Task: estimate the PET-OMAD-S (machine-learned potential) result for the α-MoSi$_{2}$ (001) surface (11.7-Å-thick slab).
Answer: surface energy 2.4 J m⁻²